| formula | space group | system | functional | remark | result |
|---|---|---|---|---|---|
| PbH3Br | Cmc21 | at 2.5 GPa | HSE06+D3 | doubtful | hole mass (harmonic mean over directions) 0.865 m_e |
| HgMg$_{3}$Se$_{2}$Te$_{2}$ | #160 | - | AK13 | - | hole mass (harmonic mean over directions) 0.410 m_e |
| Cd$_{4}$GeSiO$_{8}$ | #10 | (010)-plane biaxial strain: +1.6% | HSE06 | doubtful: two programs disagree under PBEsol | hole mass (harmonic mean over directions) 1.677 m_e |
| MgPb4S4Se | R3m | - | TPSS | - | hole mass (harmonic mean over directions) 0.180 m_e |
| RuAuF$_{6}$ | #163 | - | r2SCAN | doubtful: the gap is so narrow that the bands may be inverted | hole mass (harmonic mean over directions) 1.203 m_e |
| C$_{8}$H$_{18}$N$_{2}$Te$_{4}$ | #12 | - | revTPSS | - | hole mass (harmonic mean over directions) 1.089 m_e |
| Mg2CdZnS4 | Cm | - | r2SCAN | - | hole mass (harmonic mean over directions) 0.536 m_e |
| Cs2BaGe2Te4 | C2/m | - | PBEsol | doubtful | hole mass (harmonic mean over directions) 0.629 m_e |
| HfSn$_{3}$SSe$_{7}$ | #156 | - | rVV10 | - | hole mass (harmonic mean over directions) 0.558 m_e; shear modulus (Hill average) 18.52 GPa; Young's modulus (Hill average) 47.17 GPa; elastic constant C11 100.0 GPa; elastic constant C12 27.41 GPa |
| Na$_{3}$TeF | #221 | +1.5% equibiaxial strain in (001), other strain components zero | PBEsol+D3(BJ) | - | hole mass (harmonic mean over directions) 0.750 m_e; energy relative to the unstrained cell 1.831 meV/atom; mean in-plane stress, positive in tension 1.304 GPa |
| anorpiment (As$_{2}$S$_{3}$) | - | - | r²SCAN+D3(BJ) | - | hole mass (harmonic mean over directions) 1.330 m_e; median energy of the optical transitions 5.374 eV |
| CsAs4N3O6 | P6/mmm | +3.6% shear strain between [1-100] and [11-20] | HSE06 | doubtful | hole mass (harmonic mean over directions) 2.233 m_e |
| Sr2SnO4 | P21/c | - | r2SCAN | doubtful | hole mass (harmonic mean over directions) 3.316 m_e |
| CsVCl$_{6}$ | #216 | - | LDA+SOC | doubtful | hole mass (harmonic mean over directions) 1.481 m_e |
| Na$_{2}$AgTlF$_{6}$ | #146 | - | PBEsol | doubtful | hole mass (harmonic mean over directions) 5.222 m_e |
| zircon-type YbAsO$_{4}$ | - | uniaxially strained by -3% along [001] | MS0 | 4f levels left out | hole mass (harmonic mean over directions) 2.717 m_e |
| Ag2AlBSe4 | I-4 | - | r²SCAN+D3(BJ) | - | hole mass (harmonic mean over directions) 0.774 m_e |
| Cu$_{2}$B$_{2}$SSe$_{3}$ | #7 | - | r2SCAN | - | hole mass (harmonic mean over directions) 0.427 m_e; energy relative to the C2 order with 50% unlike pairs 3.673 meV/atom |
| Zr$_{3}$Br$_{2}$Cl$_{4}$ | #156 | - | LDA | - | hole mass (harmonic mean over directions) 0.633 m_e |
| Rb2K2ZnBi2 | R-3m | - | optB88-vdW | - | hole mass (harmonic mean over directions) 1.278 m_e |
| Cu$_{2}$GaAlO$_{4}$ | #164 | +1.6% equibiaxial strain in (0001), other strain components zero | r2SCAN | doubtful: two programs disagree under PBEsol | hole mass (harmonic mean over directions) 3.987 m_e |
| Al$_{7}$P$_{4}$Sb$_{3}$ | #160 | - | rev-vdW-DF2 | - | hole mass (harmonic mean over directions) 0.322 m_e |
| PbZnSSe | P63mc | - | r2SCAN | doubtful | hole mass (harmonic mean over directions) 0.626 m_e |
| Au$_{3}$AsSe$_{3}$ | #161 | - | r2SCAN | - | hole mass (harmonic mean over directions) 1.086 m_e |